DFT results

r2SCAN+rVV10 run on triclinic C5H5BF3NO (P-1, triclinic) finished: energy above hull = 218 meV/atom, cohesive energy = 5.11 eV/atom, density = 1.79 g/cm³